Crystal & Space group & Case & Functional & Remark & Result \\
\hline
α-cristobalite SiO2(101) with a single-silanol surface concentration of 4.9 × 10¹⁴ cm⁻² & - & reaction O-InMe2* + glycol → O-InMe(OCH2CH2OH)* + CH4 (co-reactant's ligand exchange; following O-H* + InMe3 → O-InMe2* + CH4; the grafted In is bonded to one O and one OH of the surface), cell area 1.63 nm² & transition-state theory on HSE06-D3(BJ)//r2SCAN+rVV10 & r2SCAN+rVV10 missed its lab check on barriers & log10(k/s⁻¹) from the adsorbed state at 100 °C -3.1; log10(k/s⁻¹) from the adsorbed state at 200 °C 0.1; log10(k/s⁻¹) from the adsorbed state at 300 °C 2.2; log10(k/s⁻¹) from the adsorbed state at 400 °C 3.6 \\
TiRu & Pm-3m & brittle cleavage parallel to the (100) crystallographic plane, cleaved between atomic layers 1.53 Å apart, one surface Ti-terminated and the other Ru-terminated & r2SCAN meta-GGA & r2SCAN probably overstates the clean faces' magnetism & decohesion energy without relaxation at a separation of 0.15 Å beyond the equilibrium interplanar spacing 0.178 J m-2; decohesion energy without relaxation at a separation of 0.3 Å beyond the equilibrium interplanar spacing 0.623 J m-2; decohesion energy without relaxation at a separation of 0.45 Å beyond the equilibrium interplanar spacing 1.214 J m-2; decohesion energy without relaxation at a separation of 0.6 Å beyond the equilibrium interplanar spacing 1.861 J m-2; decohesion energy without relaxation at a separation of 0.8 Å beyond the equilibrium interplanar spacing 2.717 J m-2; decohesion energy without relaxation at a separation of 1.05 Å beyond the equilibrium interplanar spacing 3.645 J m-2 \\
interstitial Ni in a-SiCN:H with 21 at.% H & - & q = +3, EF = Eg/2 above the VBM, average of the lowest-energy sites of all cells & DD-PBE0 on r2SCAN geometries & not checked against measurements; the glass is a bond-switching model; the guest binds to a flaw of the glass in some cells; the glass settled further in some cells; charge or spin leaves the guest in some cells & formation energy with μ_Ni set to the energy of an isolated Ni atom -0.10 eV \\
gaseous AlMe(OtBu) & - & name: (tert-butoxo)(methyl)aluminium & binary-encounter-Bethe (BEB) theory on G0W0 levels//ωB97X-D3(BJ) & not checked against measurements & electron kinetic energy at the ionisation cross-section peak (E_peak) 71 eV \\
polar o-ZrO2 with 6.25% of the cations replaced by Er and 1.56% of the O sites left vacant as compensation & - & (001) thin film, +2% epitaxial strain, one Zr30Er2O63 SQS supercell, lowest unconstrained path found for ferroelectric switching of 32 f.u. & HSE06 on r2SCAN+rVV10 geometries & not checked against measurements; the path passes a structure below both polar states; its saddle is one of uniform reversal & polarization switching barrier 3.5 meV per formula unit \\
pristine Ru(0001) & - & band of the skeletal bend at CH bonded to two C and Co (mixed with the antisymmetric Co-C stretch of CH bonded to two C and Co; 2 modes per cell) at the reacting site after the step CoCp(CO)2 → Co(C5H5)(CO)* + CO*, 1.0 nm² surface cell & DFT (PBEsol) & such values missed their lab check in r2SCAN+rVV10; the product may have lower forms & mean harmonic wavenumber weighted by IR intensity 577 cm⁻¹ \\
clean (0001) face of hexagonal-phase La2O3 & - & reaction La(acnac)3* + 3 H* (on O) → La vacancy holding 3 H + La(acnac)3(g) (acnac = 4-iminopent-2-en-2-olate) at a top La atom (originally bonded to 6 O), 1.20 nm² supercell & RPBE//r2SCAN+rVV10 & not checked against measurements; a state may be metastable; crowded by its periodic images & etch product desorption energy -1.39 eV \\
isolated slab of 6 cation layers cleaved from bulk rutile GeO2 (P42/mnm) along the (110) plane & - & dopants in the second cation layer: 2 Al for Ge and 1 O vacancy in a bare 2×1 cell of 36 Å² & PBEsol on r2SCAN+rVV10 geometries & the same calculation in r2SCAN+rVV10 missed its lab check & E_seg (referenced to the film center, negative if favorable) -0.176 eV per Al \\
SiCl2I2_ads → SiClI2_ads + Cl_ads on silicon-terminated Mo5Si3(110) & - & - & r2SCAN+rVV10//rev-vdW-DF2 & the same calculation in rev-vdW-DF2 missed its lab check; DFT didn't follow the whole path & activation energy (Ea) relative to the adsorbed reactant state 0.08 eV; apparent activation barrier, referenced to the gas-phase reactant -0.67 eV \\
layer of (100)-oriented o-Hf0.5Zr0.5O2 with an amorphous SiO2 underlayer & - & O atom (bonded to 1 Si at 1.61 Å and 1 Hf at 2.15 Å with an angle of 125°; 6.3 Å from the defect's centre; 0.7 Å into the amorphous SiO2 from the interface) at interstitial H (charge -1; 0.4 Å into the amorphous SiO2 from the interface) in a stack & PBEsol ΔSCF on HSE06 geometries & atoms' shifts narrowly missed their lab check; one small model of the interface; the alloy is an ordered stand-in; includes this model's interface dipole & O 1s BE shift with respect to the mean line of pristine o-Hf0.5Zr0.5O2 -0.45 eV; initial-state (ground-state) contribution to the O 1s CLS vs. the mean line in pristine orthorhombic Hf0.5Zr0.5O2 -1.13 eV; final-state contribution to the O 1s core-level shift relative to the average line inside defect-free orthorhombic Hf0.5Zr0.5O2 0.68 eV \\
reaction AlCpI2* → AlCpI* + I* on Al/Cu-terminated η2-CuAl(001) (axes b < c < a) & - & - & rev-vdW-DF2 & the barrier may be too low, as DFT didn't follow the whole path & Al-I bond length in the transition state (breaking bond) 3.07 angstrom; absolute value of the transition-state imaginary frequency, frozen slab 46 cm⁻¹; Bader charge on the adsorbate in the transition state (net) -0.64 e; ZPE difference between transition state and initial state 0.02 eV \\
amorphous InZnO_x (In/Zn = 1/2) & - & In atom (bonded to 5 O; 3.16 Å from the defect) at interstitial H (charge +1; as a hydroxyl; nearest metals Zn at 2.4 Å, Zn at 2.5 Å, In at 2.7 Å, In at 2.7 Å and Zn at 3.0 Å) & HSE06 on r2SCAN geometries & such values missed their lab check, which had only other elements; a learned potential made the glass & ¹¹⁵In NMR quadrupolar coupling parameter C_Q -138 MHz \\
MgO & Fm-3m & vanadium (V, which isn't a vacancy) on Mg's site, charge 0, spin 3/2, about Oh symmetry, nucleus: O with 5 Mg at 2.08 to 2.11 Å and 1 V at 2.14 Å, 2.14 Å from the atom with the most spin, mean of 6 alike & HSE06 hybrid DFT & - & oxygen-17 hyperfine interaction tensor eigenvalue closest to zero 0.24 MHz; principal component of A(¹⁷O) with the second-largest magnitude 0.24 MHz; principal component of A(¹⁷O) with the largest absolute value 3.12 MHz; core contribution to the ¹⁷O Fermi contact term 0.73 MHz \\
zinc-blende SiGe & - & substitutional Nb on the Si site (Nb_Si), an ordered alloy, charge -1, spin 1, about Td symmetry, nucleus: Nb with 4 Ge at 2.53 Å, part of the defect and with the most spin & DD-PBE0 on HSE06 geometries & transition-metal guests' couplings missed their lab check; the orbital term is left out, and may be large & anisotropic hyperfine constant b of ⁹³Nb (A∥ = a + 2b) 0.00 MHz \\
borophosphosilicate glass with three B and two P to 14 Si (modelled as Si28B6P4O75) & - & reaction B-O + H2S → B-SH + H-O of one molecule with one B-O bond, at one 1.37 Å bond picked for a low transition state, with the attacked B bonded to 3 O, and the leaving O to 1 B and 1 Si at an angle of 127° to the bond & transition-state theory on r2SCAN+rVV10 & not checked against measurements; the glass is a bond-switching model; no tunnelling or back reaction & log10 prefactor (s⁻¹, incl. ZPE term, 25 °C) 13.8; log10 of the reaction rate constant k in s⁻¹ at 400 °C, starting from the molecular precursor state beside the bond 4.0; reaction rate per bond at 400 °C in equilibrium with a gas reservoir at 1 bar (log10 of the value in s⁻¹) -3.0; log10 prefactor (s⁻¹, incl. ZPE term, 400 °C) 12.9; log10 of the reaction rate constant k in s⁻¹ at 900 °C, starting from the molecular precursor state beside the bond 7.5; reaction rate per bond at 900 °C in equilibrium with a gas reservoir at 1 bar (log10 of the value in s⁻¹) 0.6 \\
a-Ta2O5 & - & one triplet O2 molecule, energetically preferred site in one glass model, centered 2.45 Å from the nearest atom of the unperturbed network, closest approach O–O at 2.60 Å & PBE0-D3(BJ) on r2SCAN+rVV10 geometries & not checked against measurements; a learned potential made the glass; the search can miss sites where the gas takes an electron or reacts & solution energy (relative to the free gas, negative if bound) 0.23 eV \\
amorphous Si3N4 terminated with 4.3 F and 4.3 NH per nm² & - & N atom (bonded to 2 C and Hf; one of 3 alike) of intact adsorbed Hf(NMe2)4, coverage = 0.86/nm2 & HSE06 ΔSCF on r2SCAN+rVV10 geometries & its lab check passed, but had no case like this; one small patch, and a learned potential made the glass; the surface is metastable, as it has a lower form & N 1s BE (vs. E_vac of the adsorbate-free surface, one-point calibration to experiment) 402.89 eV; N 1s chemical shift referenced to the substrate's own N 1s line -0.02 eV \\
reaction Al(C2H5)(EtCp)* → Al(C2H5)* + (EtCp)* on Al/Ru-terminated RuAl(110) & - & - & r2SCAN+rVV10//rev-vdW-DF2 & the same calculation in rev-vdW-DF2 missed its lab check; an adsorbate's ring lies on the surface, and has nearly left its metal; the slab's lower magnetic state isn't used & activation energy (Ea) relative to the adsorbed reactant state 0.33 eV \\
subsurface interstitial O under the Si/Ti-terminated TiSi(210) surface & - & axes b < c < a, the most weakly bound atom of an adsorbed layer of 5.1 O atoms/nm² (5 per cell), with the others left on the surface, most stable site 2.15 to 4.3 Å deep & r2SCAN+rVV10 on rescaled rev-vdW-DF2 geometries & the same calculation in rev-vdW-DF2 missed its lab check on pure metals & energy with respect to surface-adsorbed O 2.14 eV \\
bare GaN(10-10) & - & In atom (bonded to 3 C, and to N of the surface) of intact adsorbed InMe3, coverage 1.01 per nm² & HSE06 ΔSCF on r2SCAN+rVV10 geometries & not checked against measurements; at best metastable, as a reacted form is lower & In 3d5/2 binding energy shift relative to In bonded to 3 C in gas-phase trimethylindium -1.89 eV \\
Co & Fm-3m & bound vacancy–helium pair, ferromagnetic, He with 12 Co neighbors & RPBE & not checked against measurements & ZPE-uncorrected E_bind(He_i–vacancy) with attraction taken as positive 2.46 eV; ZPE-corrected binding energy of interstitial helium to the vacancy (positive for attraction) 2.47 eV \\
BN & F-43m & Mn on B's site, charge +2, spin 1, about Td symmetry, nucleus: Mn with 4 N at 1.73 Å, part of the defect and with the most spin & r2SCAN on HSE06 geometries & - & net spin within the atom's Voronoi cell 2.022 electrons \\
rutile TiO2 supercell (16 formula units) with 2 Sc and 1 W substituting for Ti atoms & - & most stable ordering identified (Cm), optimized at zero stress & DFT (PBEsol) & not checked against measurements; the rutile cell can't hold a distortion that may lower it & calculated VBM–CBM gap 1.94 eV \\
antipolar Pbca HfO2 co-doped with 12.5% La and 6.25% Si on the cation sublattice and charge-compensated by 3.12% vacancies on the O sublattice & - & cell and ions relaxed to zero stress, single Hf26La4Si2O62 SQS cell & r2SCAN meta-GGA & not checked against measurements & shortest pseudocubic lattice parameter 5.075 angstrom; intermediate edge length of the pseudocubic cell 5.143 angstrom; longest edge of the pseudocubic cell 5.293 angstrom \\
Ge vacancy near the SiO2/Si0.5Ge0.5(001) interface (Si0.5Ge0.5 strained to Si) & - & at a depth of 2.0 Å in the Si0.5Ge0.5 from interface 2, with 1 Ge + 3 Si as nearest neighbors & TASK & one site in one model; one charge is only metastable; the defect moves or rebonds away from this site; includes a wider rearrangement of the stack; not converged with the cell's size; the same calculation in HSE06 missed its lab check & ε(+2/0) − E_VBM, Si0.5Ge0.5 -0.88 eV; ε(+1/0) − E_VBM, Si0.5Ge0.5 -0.90 eV \\
amorphous multicomponent oxide with In, Ga and Zn cations in a mole ratio of 2:1:2 & - & O atom (bonded to 2 Ga and 1 Zn; 2.50 Å from the defect) at interstitial H (charge +1; as a hydroxyl; nearest metals Ga at 2.5 Å, Ga at 2.5 Å, Zn at 2.6 Å, In at 2.7 Å and In at 2.7 Å) & HSE06 on r2SCAN geometries & such values missed their lab check; a learned potential made the glass; includes a lasting rearrangement of the glass & ¹⁷O quadrupolar coupling constant C_Q 5.40 MHz \\
the product complex of the gas-phase ligand exchange InHF2 + BH3 → InH2F + BH2F & - & singlet & PW6B95-D3(BJ)//ωB97X-D3(BJ) & not checked against measurements & H(298 K) − ΣH(free reactants, 298 K) -208.5 kJ/mol \\
wurtzite ZnO & P63mc & In on Zn's site next to Li on Zn's site, charge 0 & r2SCAN meta-GGA & such values missed their lab check & initial-state O 1s core-level binding energy shift relative to the pristine crystal for an atom 1.2 Å from the defect center -0.11 eV; initial-state O 1s core-level binding energy shift relative to the pristine crystal for an atom 2.0 Å from the defect center -0.43 eV; initial-state O 1s core-level binding-energy shift relative to the perfect crystal, averaged over 2 atoms 2.7 Å from the defect center 0.45 eV; initial-state O 1s core-level binding-energy shift relative to the perfect crystal, averaged over 2 atoms 3.1 Å from the defect center -0.74 eV; initial-state O 1s core-level binding energy shift relative to the pristine crystal for an atom 3.5 Å from the defect center 0.43 eV; initial-state O 1s core-level binding energy shift relative to the pristine crystal for an atom 4.5 Å from the defect center -0.12 eV \\
fluorinated monoclinic HfO2(-111), with 18.3 F per nm² & - & ligand transfer F* + SiCl(CH3)3 → Cl* + SiF(CH3)3, which hands Cl to a top Hf atom (originally bonded to 5 F and 3 O), 1.31 nm² cell & ωB97M-V//r2SCAN+rVV10 & not checked against measurements; a surface atom is also pulled from its site; the product has a lower form; the starting site has a lower form; the surface is metastable, as it has a lower form & reaction energy from the separated reactants to the separated products 0.77 eV; E_des(product) 0.61 eV \\
Cu/Al(111) (single adatom, 3% biaxial compression) & - & - & transition-state theory on RPBE with r2SCAN+rVV10's prefactor & not checked against measurements; the prefactor is assumed, and may be tenfold off & exchange rate per path with a surface atom at 25 °C 3400 s⁻¹; exchange rate per path with a surface atom at 100 °C 200000 s⁻¹; exchange rate per path with a surface atom at 250 °C 2.1e+07 s⁻¹; exchange rate per path with a surface atom at 400 °C 2.8e+08 s⁻¹ \\
amorphous In-Ga oxide (In:Ga = 1:2) & - & O atom (bonded to 1 In and 2 Ga; 2.52 Å from the defect) at an O vacancy with one H 2.3 Å away (charge -1; as H on metal; the missing O was bonded to 1 In and 3 Ga; the metals nearest to the vacant site are Ga at 1.6 Å, Ga at 1.7 Å, Ga at 2.3 Å, In at 2.7 Å and Ga at 3.3 Å) & LAK on r2SCAN geometries & such values missed their lab check; a learned potential made the glass; metals trap two of the electrons, and in HSE06 such forms are almost never as stable as charge +1; the sign means little, as η is near 1 & ¹⁷O quadrupolar coupling constant C_Q -3.93 MHz \\
interstitial H in the Si2N2O/Si(001) interface region & - & 0.1 Å inside a-Si2N2O from interface 2, coordinated by 1 N (q = +1) or 1 Si (q = -1) & HSE06 hybrid DFT & one site in one model; one charge is only metastable; its depth differs with its charge; this method missed its lab check; includes rebonding & vertical charge transition level above the Si VBM (charge 0 → +1) 0.03 eV; relaxation energy after the vertical transition from charge 0 to +1 1.45 eV; total mass-weighted displacement, +1/0 6.1 amu^½ Å \\